Simulation summary

## A15 Cr3Si
LDA (VWN) results
density of states within about 0.2 eV of the Fermi level: 0.691 states/eV per atom

## PbSi3Ge4 (P3m1)
PBE results
density of states within about 0.2 eV of the Fermi level: 0.142 states/eV per atom

## Heusler Co2MnSi
PBE results
density of states within about 0.2 eV of the Fermi level: 0.303 states/eV per atom
mean Fermi velocity: 5.141 10⁵ m/s
spin polarisation near the Fermi level: 99.45 %
largest spin moment on one atom: 2.858 μB
experimental value: ordered moment = 3.6 μB (L21, for Mn)

## In3Sb (Pmm2), -1.2% (100) biaxial strain
PBE results
remark: doubtful
density of states within about 0.2 eV of the Fermi level: 0.468 states/eV per atom
mean Fermi velocity: 7.368 10⁵ m/s
energy relative to the unstrained cell: 1.929 meV/atom

## Bi2SbGaTe6 (Cm), +1.5% (100) biaxial strain
rev-vdW-DF2 results
remark: doubtful
density of states within about 0.2 eV of the Fermi level: 0.146 states/eV per atom

## HfN (P63/mmc)
PBEsol results
density of states within about 0.2 eV of the Fermi level: 0.368 states/eV per atom
mean Fermi velocity: 4.992 10⁵ m/s
shear modulus (Hill average): 143.1 GPa
Young's modulus (Hill average): 364.1 GPa
energy relative to the rocksalt structure: 375.5 meV/atom
Poisson's ratio (Hill average): 0.272
experimental value: HfN (cubic, Fm-3m): shear modulus = 202 GPa, Poisson's ratio = 0.25; HfN (fcc, Fm-3m): Young's modulus = 530 GPa

## Nb4ZrN5 (I4/mmm)
LDA results
density of states within about 0.2 eV of the Fermi level: 0.397 states/eV per atom

## CoNiB2 (Pmn2_1)
PBEsol results
density of states within about 0.2 eV of the Fermi level: 0.456 states/eV per atom

## Cu3Co2 (R-3m), +1.5% (0001) biaxial strain
PBEsol results
density of states within about 0.2 eV of the Fermi level: 0.920 states/eV per atom
spin polarisation near the Fermi level: -62.42 %
largest spin moment on one atom: 1.552 μB
energy relative to the unstrained cell: 5.779 meV/atom
mean in-plane stress, positive in tension: 5.740 GPa

## Ni2PdPtGe4 (Pm), -2% (001) biaxial strain
TPSS results
remark: doubtful: the average over energy may be far from the value at the Fermi level itself, and can even change the other way
density of states within about 0.2 eV of the Fermi level: 0.328 states/eV per atom

## AuLi3F4 (I4/mmm)
PBE results
density of states within about 0.2 eV of the Fermi level: 0.092 states/eV per atom

## AlGeSiO6 (P2), lattice fixed to that of GaGeSiO6
LDA results
density of states within about 0.2 eV of the Fermi level: 0.760 states/eV per atom

## Fe2EuAs2 (I4/mmm)
PBE results
remark: doubtful
density of states within about 0.2 eV of the Fermi level: 0.909 states/eV per atom
spin polarisation near the Fermi level: 40.24 %

## ordered In0.5Ga0.5Se0.25Te0.75 (Pmm2), P = 4.5 GPa
vdW-DF2 results
density of states within about 0.2 eV of the Fermi level: 0.367 states/eV per atom

## AuInP2 (P-4m2), lattice fixed to that of InGaP2
LDA results
density of states within about 0.2 eV of the Fermi level: 0.423 states/eV per atom
mean Fermi velocity: 7.039 10⁵ m/s

## Hf6CO (P312)
PBEsol results
density of states within about 0.2 eV of the Fermi level: 0.428 states/eV per atom